DFT results

formula	symmetry	system	method	remark	result
SiC	P6<sub>3</sub>mc	As substituting for Si at the C-core basal-plane 30° Shockley partial, 4H polytype, Burgers vector 1/3⟨1-100⟩, line along ⟨11-20⟩, glide plane (0001), core structure: glide set, with its core atoms paired along the line, one defect per 12.3 Å of line	r2SCAN meta-GGA	not checked against measurements	core-site defect level (+1/0) above bulk E<sub>v</sub> 1.27 eV; core-site defect level (0/-1) above bulk E<sub>v</sub> 1.46 eV
GaAs	F-43m	S_As at the Ga core of the perfect 60° dislocation, Burgers vector 1/2⟨110⟩, line along ⟨110⟩, glide plane (111), core structure: glide set, with a 5/7 ring and a single period, one defect per 16.0 Å of line	HSE06 on r²SCAN geometries	not checked against measurements; includes the potential of a charged line, which depends on the cell	core-site defect level (+1/-1) above bulk E<sub>v</sub> 0.79 eV
Si	Fd-3m	Te_Si at the extrinsic Frank partial, Burgers vector 1/3⟨111⟩, line along ⟨110⟩, fault plane (111), core structure: 5/7 ring, with every atom fourfold, one defect per 15.4 Å of line	r2SCAN meta-GGA	not checked against measurements	core-site defect level (+1/0) above bulk E<sub>v</sub> 0.36 eV; ε(+2/+1) − E<sub>VBM</sub> in the bulk 0.42 eV; ε(+1/0) − E<sub>VBM</sub> in the bulk 0.67 eV